single chlorine atom on the (110) face of iridium by GGA-PBEsol -> nearest Ir neighbor distance in the transition-state geometry of the most favorable hop 2.25 Å, height above the topmost atom of the clean surface at the saddle point of the lowest-barrier hop 2.28 Å, net atomic charge from Bader analysis at the saddle of the easiest hop -0.38 e, adatom spin moment magnitude (Hirshfeld) at the lowest-barrier hopping saddle point 0.00 Bohr magnetons